Calculated properties

At the HISS level, a thin film exposing the (001) face of RuNiSi (thickness t ≈ 10 Å (ordered-cell indices), Ir substitution at the outermost Ni sites) shows a work function φ of 4.91 eV.
According to GGA-PBEsol, the (100) face of LaPtAuAl₂ (P4/nmm, No. 129) (film thickness 6.6 Å) has a work function φ of 3.86 eV.
According to LDA, the (110) face of WRhPt (I4mm, No. 107) (film thickness 9.7 Å) has a work function φ of 4.98 eV.
According to HSE06, the (101) surface of CoNi4Cu (P4/mmm) (9.6 Å film) (remark: doubtful) has a work function φ of 4.16 eV.
At the SOGGA level, the (001) face of ZrCoGe (Pnma, No. 62) (film thickness 7.1 Å) shows a work function φ of 3.51 eV.
According to HSE06, the (100) face of Ti₃MoN₂ (C2/m, No. 12) (film thickness 4.2 Å) has a work function φ of 3.05 eV.
According to r²SCAN+D3(BJ)-ATM, an isolated sheet of Hf₂ZrTaS₈ (C2/m, No. 12) (1-layer) has a work function φ of 5.26 eV.
According to GGA-PBEsol, the (0001) face of plutonium trichloride (PuCl₃) (P6₃/m, No. 176) (film thickness 6.2 Å) (remark: doubtful) has a work function φ of 5.15 eV.
According to GGA-PBEsol, the (001) surface of NbNiB2 (Pnma) (12.2 Å film) has a work function φ of 4.80 eV.
According to r²SCAN, the (101̄0) face of Ca₃RhGa₃Ge₂ (P6̄2m, No. 189) (film thickness 17.8 Å) has a work function φ of 2.95 eV.
According to r²SCAN+rVV10, the (11-20) surface of NiPtBi2 (P-3m1) (4.3 Å film) (remark: doubtful) has a work function φ of 3.84 eV.
At the MS-B86bl level, the (110) face of Sc₅SiS₄ (I4/m, No. 87) (film thickness 11.6 Å) shows a work function φ of 2.41 eV.
At the LDA level, a (111) film of Ir3Rh (about 9 Å thick) shows a work function φ of 5.76 eV.
According to HISS, a thin film exposing the (101) face of MgZr₂Au₃ (thickness ≈ 12 Å, indexed as {301} in the underlying tetragonal cell, Hg substituted for the outermost Au) has a work function φ of 3.81 eV.
According to HSE12, the (100) surface of CaPt2AlSi (P4/nmm) (16.5 Å film) has a work function φ of 3.82 eV.
At the HISS level, the (110) surface of MgIr2In (Fm-3m) (6.7 Å film) shows a work function φ of 4.61 eV.